W(110), with half a layer of O in threefold hollows (2×1), surface W atom (bonded to O and 10 W, and to Zn of the adsorbate; 1.2 Å below the adsorbate-free surface's top heavy atom; one of 2 alike) beside the adsorbed product of the step ZnEt2 → ZnEt* + Et*, coverage 0.88 per nm²
functional: PBEsol ΔSCF on r2SCAN+rVV10 geometries
remark: its lab check passed, but had no case like this; the product may have lower forms
W 4f7/2 core-level binding energy (CLBE, Fermi-level reference, aligned to one measured peak): 31.37 eV
W 4f7/2 BE shift from the substrate signal: -0.02 eV